First-principles data

- cubic ZrN (zirconium(III) nitride) in #225, point defect Sn_N, rich limits set by the pure elements or spontaneous vacancies, ignoring other compounds: optB86b-vdW on r2SCAN geometries (remark: not checked against measurements) dissolution energy of Sn from bulk Sn (Zr-rich) 6.56 eV, dissolution energy of Sn from bulk Sn (N-rich) 9.38 eV
- an extra Sr atom in organosilicate glass (SiCOH) with two methyl groups to three Si, charge 0, mean over cells' lowest sites: HSE06 on r2SCAN geometries (remark: not checked against measurements; the glass is a bond-switching model) solution energy relative to a free Sr atom -1.31 eV